Formula  Symmetry  Case  Method  Result
α-MnNaO2  -  -  r2SCAN+U  energy above hull after full Na removal 52 meV per atom
Cs2KOsO6  P1  -  DFT-r2SCAN  mean atomic volume 24 Å3/atom
BaPb4WO8  P-4n2  -  DFT-r2SCAN  computed bandgap 3.0 eV
RuMo2B2  P4/mbm, #127  -  DFT-r2SCAN  density 9.44 g/cm3; formation energy ΔEcp relative to the most competing phases 93 meV per atom; energy of cohesion 6.32 eV atom⁻¹; D(EF) 0.55 per eV per atom
VCsF3  P6_3/mmc, #194  transition: Néel  r2SCAN+U fit to orders, Monte Carlo  T_N (fit to magnetic configurations) 86 K
Sc2SrO4  Cmcm, #63  -  DFT-r2SCAN  ΔHf -3.6 eV atom⁻¹
PtRu8W  Amm2, #38  -  DFT-r2SCAN  ΔHf 0.0 eV atom⁻¹
K4RbCl5  Pmmm, #47  -  r2SCAN+rVV10  computed bandgap 4.8 eV
WTiBaO6  P6_322, #182  -  DFT-r2SCAN  net spin moment 0.0 μB per atom
Cr2PtCs2S4  Cmme, #67  -  DFT-PBE  mean atomic volume 28 Å3/atom
Ti4Be3Si3  P21/m  -  DFT-r2SCAN  density 3.87 g/cm3; formation energy ΔEcp relative to the most competing phases 22 meV per atom; energy of cohesion 5.00 eV atom⁻¹; D(EF) 0.44 per eV per atom
MnCuSeI  P3m1, #156  -  r2SCAN+rVV10  net spin moment 0.0 μB per atom